First-principles data

At the MS0 level, ZrTiS4Br3Cl in P1 (remark: doubtful: it includes the strain energy of another functional's geometry) shows an energy of mixing ΔE_mix (reference states: Zr2S4Br3Cl and Ti2S4Br3Cl, both in space group P1) of 3.961 meV atom⁻¹.